Calculated properties

HSE06 on r2SCAN geometries run on amorphous InGaZnO4 of low density (5.53 g/cm³), In atom (bonded to 5 O at 2.08 to 2.17 Å), defect-free, quenched sample 1 (remark: such values missed their lab check, which had only other elements; a learned potential made the glass) finished: ¹¹⁵In nuclear quadrupole coupling constant (C_Q) = -193 MHz